{"compound": "Co(CO)3(NO) adsorbate on a clean TiN(100) substrate", "system": "0.86 intact molecules per nm²", "method": "r²SCAN+rVV10", "remark": "partly dissociated, with a bond stretched by over 18%", "shortest bond from adsorbate Co to surface Ti [Å]": 2.92, "shortest bond from adsorbate O to surface Ti [Å]": 1.91, "shortest bond from adsorbate N to surface Ti [Å]": 1.87, "largest adsorption-induced change in Co-N bond length [Å]": 0.367, "largest adsorption-induced change in N-O bond length [Å]": 0.203, "largest adsorption-induced change in Co-C bond length [Å]": -0.064}
{"compound": "CoCp2 adsorbed on bare Ti(0001)", "system": "coverage 0.84 per nm², intact", "method": "vdW-DF2", "remark": "partly dissociated, with a bond stretched by over 18%", "shortest bond from adsorbate Co to surface Ti [Å]": 2.38}